{"formula": "SnSc2N", "sg": "P63/mmc", "xc": "MS0", "mean density of states in a window of roughly ±0.2 eV centred on E_F [states/eV per atom]": 0.303}
{"formula": "SnCuZr", "sg": "P-6m2", "xc": "DFT-r2SCAN", "mean density of states in a window of roughly ±0.2 eV centred on E_F [states/eV per atom]": 0.425}
{"formula": "Sn2BaGe2(100) slab", "sg": "I4/mmm", "case": "4.9 Å slab", "xc": "DFT-r2SCAN", "mean density of states in a window of roughly ±0.2 eV centred on E_F [states/eV per atom]": 0.504}
{"formula": "Ni2TiSi2(100) slab", "sg": "P4/nmm", "case": "3.6 Å slab", "xc": "DFT-PBEsol", "mean density of states in a window of roughly ±0.2 eV centred on E_F [states/eV per atom]": 0.879}
{"formula": "SnLa2O", "sg": "P4/nmm", "xc": "SOGGA", "mean density of states in a window of roughly ±0.2 eV centred on E_F [states/eV per atom]": 0.267}
{"formula": "Al5Zn2Sr", "sg": "Immm", "xc": "vdW-DF3-opt2", "mean density of states in a window of roughly ±0.2 eV centred on E_F [states/eV per atom]": 0.266}
{"formula": "Ta3Cu2Al3", "sg": "P3m1", "xc": "DFT-PBEsol", "mean density of states in a window of roughly ±0.2 eV centred on E_F [states/eV per atom]": 0.420, "Hill shear modulus [GPa]": 55.47, "Young's modulus (Voigt–Reuss–Hill average) [GPa]": 146.3, "elastic tensor component C11 [GPa]": 221.6, "elastic tensor component C12 [GPa]": 130.6, "elastic tensor component C13 [GPa]": 58.11}
{"formula": "RhAs (rhodium monoarsenide)", "case": "slab model of the (100) surface, ≈11-Å-thick layer", "xc": "DFT-PBEsol", "mean density of states in a window of roughly ±0.2 eV centred on E_F [states/eV per atom]": 0.637}
{"formula": "Ba3CaMg", "sg": "Cmcm", "case": "(001) surface, 9.3 Å film", "xc": "r²SCAN+SOC", "mean density of states in a window of roughly ±0.2 eV centred on E_F [states/eV per atom]": 1.537}
{"formula": "Al5Ti(010) slab", "sg": "C2/m", "case": "12.8 Å slab", "xc": "rev-vdW-DF2", "mean density of states in a window of roughly ±0.2 eV centred on E_F [states/eV per atom]": 0.578}
{"formula": "CoCr2Se4", "sg": "C2/m", "xc": "SOGGA", "mean density of states in a window of roughly ±0.2 eV centred on E_F [states/eV per atom]": 0.501, "spin polarization near E_F [%]": 30.80, "largest atomic spin magnetic moment [Bohr magnetons]": 2.863}
{"formula": "ScNiP", "sg": "Pnma", "case": "(100) surface, 6.3 Å film", "xc": "DFT (LDA)", "mean density of states in a window of roughly ±0.2 eV centred on E_F [states/eV per atom]": 0.776}
{"formula": "InAu2SbBi2", "case": "(11-20) film, about 9 Å thick (on the ordered crystal's own axes), with Sn for the outermost In", "xc": "DFT-HSE06", "mean density of states in a window of roughly ±0.2 eV centred on E_F [states/eV per atom]": 0.371}
{"formula": "Ru2Ti3", "sg": "P4/mmm", "xc": "rMS-RPBEl", "mean density of states in a window of roughly ±0.2 eV centred on E_F [states/eV per atom]": 0.578}
{"formula": "AuPdSb2(10-10) slab", "sg": "P-3m1", "case": "3.7 Å slab", "xc": "DFT-HSE06", "mean density of states in a window of roughly ±0.2 eV centred on E_F [states/eV per atom]": 0.173}
{"formula": "AlFeGe(001) slab", "sg": "P4/nmm", "case": "5.5 Å slab", "xc": "rev-vdW-DF2", "mean density of states in a window of roughly ±0.2 eV centred on E_F [states/eV per atom]": 0.877}